PET-OMat-S+D3(BJ) (machine-learned potential) gives the (1 0 0) facet of tetragonal Zn2CdO3 [I-4m2, no. 119] (5.0 Å slab) a surface energy of 1.12 J/m².
r²SCAN predicts that Sb substituting for Ge in BaNiGe [Pnma] (1 in 8) has a lattice constant a of 6.036 Å, a lattice constant b of 4.197 Å, a lattice constant c of 12.13 Å, a mean distance from the doped site to its 3 nearest neighbours of 2.496 Å and a change in volume per atom of 1.483 %.